First-principles data

| compound | case | functional | remark | isotropic ¹H hyperfine coupling [MHz] | principal ¹H hyperfine value (smallest in size) [MHz] | principal ¹H hyperfine value (middle in size) [MHz] | principal ¹H hyperfine value (largest in size) [MHz] |
|---|---|---|---|---|---|---|---|
| a-InGaZnO₄ (cooling rate 270 K/ps) | H atom (neighbours Zn at 1.75 Å (which has 3 O), In at 1.88 Å (4 O); nearest O at 2.65 and 2.68 Å) at an O vacancy holding one H (charge 0; as H on metal; the missing O was bonded to 2 In and 1 Zn; nearest metals In at 2.0 Å, Zn at 2.1 Å, In at 2.6 Å, Ga at 3.2 Å and Ga at 3.3 Å) | HSE06 on r²SCAN geometries | not checked against measurements; a learned potential made the glass; it may ionize in a larger cell; this form is never the stable one in HSE06 | 10.5 | 8.9 | 9.2 | 13.3 |